Computed values

We ran rev-vdW-DF2 on the elementary step CF2C(O)O* + * → CFC(O)O* + F* on Ir(100) and found that its d_TS(C-F), breaking bond is 1.77 Å, its abs(ν_imag) at the TS, rigid slab is 266 cm^-1, its net adsorbate charge at the transition state from Bader analysis is -0.85 e and its ΔE_ZPE‡ for the forward reaction is -0.04 eV.